{"formula": "aqueous association reaction Ag(H₂O)₅⁺ + I⁻ = AgI(H₂O)⁰ + 4 H₂O", "xc": "ωB97M-V/SMD//B3LYP-D4 with no outer waters", "remark": "this method missed its lab check; the method's mean absolute error on like measurements is 8.1 log units; a structure keeps a stray imaginary mode", "common logarithm of the equilibrium binding constant at 25 °C": 13.4, "standard-state reaction Gibbs free energy (25 °C) [kJ mol⁻¹]": -76.7}
{"formula": "T-phase (P4mm) KNbO₃ (001) layer between two grounded Au (001) contacts", "case": "17 cation planes thick, ending in KO, fcc Au strained to fit the film, abrupt single-domain model", "xc": "PBEsol with a finer k-mesh on r2SCAN+rVV10 geometries", "remark": "the same calculation in HSE06 missed its lab check; a band edge is near the Fermi level in r2SCAN+rVV10, so carriers may spill into the film", "n-type Schottky barrier with polarisation pointing away from the interface [eV]": 1.42, "electron SBH at the interface on the head side of the polarization vector [eV]": 1.11, "p-type SBH (polarization away from the interface) [eV]": 0.13, "hole SBH at the interface on the head side of the polarization vector [eV]": 0.43}
{"formula": "the gas-phase ion-pair formation e⁻ + In(OEt) → In⁺ + OEt⁻ + e⁻", "xc": "PBE0-D3(BJ)//ωB97X-D3(BJ)", "remark": "not checked against measurements", "thermochemical reaction threshold ΔE(0 K) [eV]": 7.57}
{"formula": "clean (0001) surface of ruthenium", "case": "reaction triazole → C2H2N3* + H* (by N-H scission; triazole = 1,2,4-triazole), supercell area of 1.01 nm²", "xc": "optB88-vdW//r2SCAN+rVV10", "remark": "r2SCAN+rVV10 missed its lab check on barriers", "E_TS − E_IS, with the adsorbed state as initial state (IS) [eV]": 0.42, "energy of the transition state with respect to the separated reactants [eV]": -0.75}
{"formula": "amorphous InGaZnO4 (cooled at 3 K/ps)", "case": "Zn atom (neighbours O at 1.92, 1.93 and 2.12 Å; H at 1.63 Å; nearest metal Ga at 3.03 Å; 1.63 Å from the defect) at interstitial H (charge -1; as H on metal; nearest metals Zn at 1.6 Å, In at 1.8 Å, In at 3.4 Å, In at 3.4 Å and Zn at 3.4 Å)", "xc": "HSE06 ΔSCF on r2SCAN geometries", "remark": "not checked against measurements; a learned potential made the glass; usually not the lowest form at this charge; includes a lasting rearrangement of the glass; without the cell's charged background, about 0.2 eV higher per unit of positive charge", "Zn 2p core-level shift (CLS) from the mean Zn binding energy in the pristine film [eV]": -0.22}
{"formula": "4H-SiC", "sg": "P63mc", "case": "Si on C's site next to interstitial F, 4H polytype, charge +1, Cs symmetry, local vibrational mode: the highest of 2, in a phonon gap", "xc": "r²SCAN", "remark": "its lab check passed, but had no case like this", "harmonic frequency ω [cm⁻¹]": 704, "harmonic vibrational frequency with silicon-30 substituted for the defect's silicon-28 atom [cm⁻¹]": 698}
{"formula": "gas-phase dissociative ionization e⁻ + CoCp(CO)(PH3) → CoCp(CO)⁺ + PH3 + 2 e⁻", "xc": "r2SCAN-D4//ωB97X-D3(BJ)", "remark": "not checked against measurements; the double hybrid and the other functionals disagree; a ground state's spin is unsure", "thermochemical reaction threshold ΔE(0 K) [eV]": 8.87}
{"formula": "aminated monoclinic HfO2(001), with 3.8 bridging NH2 and 3.8 bridging OH per nm², after replacing 3.8 NH2 per nm² by Cl", "case": "1.05 nm² cell", "xc": "r2SCAN+rVV10", "remark": "the starting surface has a lower form", "Q_Bader (mean) of added Cl bound to 1 Hf [e]": -0.70, "d_Cl-Hf (avg.), added Cl bound to 1 Hf [Å]": 2.461}
{"formula": "aqueous-phase [MoO₂(C₃H₄O₃)(OH)(H₂O)]−", "case": "octahedral, singlet, ligand bound by 1 alcohol O and 1 carboxyl O; ligand, in any protonation state: L-lactate", "xc": "B3LYP-D4/C-PCM with 12 explicit outer waters", "hydrogen-bond number N_HB (donor: outer waters, acceptor: solute)": 7}
{"formula": "bixbyite In2O3", "sg": "Ia-3", "case": "Fe on In's site, charge 0, spin 5/2, on the In site with 6 O at a mean 2.19 Å, about C2 symmetry, nucleus: In with 6 O at 2.12 to 2.24 Å, 3.35 Å from the atom with the most spin, mean of 2 alike", "xc": "DD-PBE0 on HSE06 geometries", "remark": "the sign means little, as η is near 1", "indium-115 quadrupole coupling constant eQV_zz/h [MHz]": -104}
{"formula": "a-In–Ga–Zn–O with cation ratio In:Ga:Zn = 2:1:2", "case": "Ga atom (neighbours O at 1.83, 1.84 and 1.86 Å; nearest metal In at 3.04 Å; 1.63 Å from the defect) with the most spin in its sphere at an O vacancy (charge +1; the missing O was bonded to 2 Ga and 1 Zn; nearest metals Ga at 1.6 Å, Ga at 1.9 Å, Zn at 2.1 Å, Zn at 3.0 Å and In at 3.2 Å)", "xc": "LAK on r2SCAN geometries", "remark": "not checked against measurements; a learned potential made the glass; the isotropic part lacks core polarization; this form is never the stable one in HSE06", "⁶⁹Ga isotropic hyperfine coupling constant [MHz]": 970, "⁶⁹Ga hyperfine tensor principal component with the smallest absolute value [MHz]": 911, "gallium-69 principal hyperfine parameter A of intermediate magnitude [MHz]": 915, "principal ⁶⁹Ga HFCC (largest in magnitude) [MHz]": 1084}
{"formula": "amorphous Si2N2O with 1.7 NH2, 3.4 OH and 3.4 NH per nm²", "case": "reaction N-H* + MoCl5 → N-MoCl4* + HCl at a full inhibitor layer of (dimethylamino)trimethylsilane (bound by SiMe3(NMe2) + H* → SiC3H9* + C2H7N; 2.5 per nm²), 1.18 nm² cell", "xc": "HSE06-D3(BJ)//r2SCAN+rVV10", "remark": "not checked against measurements; its edge-sharing tetrahedra may be unusually reactive; its electronic state is in doubt; one patch of a glass that a learned potential made; the slab has a lower form", "E_TS − E_IS, with the adsorbed state as initial state (IS) [eV]": 0.39}
{"formula": "amorphous SiCN:H dielectric whose H atomic fraction is 21% (represented by Si₄₆N₃₂C₂₆H₂₈)", "case": "one Xe atom, in the limiting constriction of one cell, whose centre lies 2.21 Å from the nearest atom of the undistorted network, shortest contact 2.54 Å for Xe···H", "xc": "r2SCAN+rVV10", "remark": "not checked against measurements; the glass is a bond-switching model; bonds of the glass change; the gas only turns or shifts at the saddle; counted from a lower form of the glass", "E_a for diffusion (highest transition state on the easiest route through the glass vs. the most stable site) [eV]": 4.69}
{"formula": "pristine cobalt (0001) substrate", "case": "surface Co atom (bonded to H and 9 Co; level with the adsorbate-free surface's top heavy atom; one of 2 alike) beside reacted SiH(NMe2)3 (split into C6H18N3Si (on Co) and H (on Co)), θ = 1.19 nm⁻²", "xc": "r2SCAN+rVV10", "remark": "other products may be lower", "bond distance R(Co–H) [Å]": 1.77, "shortest Co–Co bond length [Å]": 2.41, "maximum Co–Co bond length [Å]": 2.47}
{"formula": "Ni(PF₃)₃/NiSi₂(111) (Si-terminated)", "xc": "optB88-vdW//rev-vdW-DF2", "remark": "the same calculation in rev-vdW-DF2 missed its lab check", "ΔE_f [Ni(s), HF(g), PH₃(g), H₂(g) reference] [eV]": -6.94}
{"formula": "oxygen vacancy near the a-HfO₂/a-SiO₂ interface", "case": "0.3 Å into the amorphous HfO2 from interface 1, total charge 0, reaction: the O vacancy + H2 → 2 H on its cations", "xc": "HISS + transition-state theory with a kT/h prefactor", "remark": "one path at one site in one model; the H2 is bound to the site; not checked against measurements", "log10(k_rev/s⁻¹) with zero-point energy correction at 125 °C": -6.3, "log10(k_rev/s⁻¹) with zero-point energy correction at 400 °C": 1.8}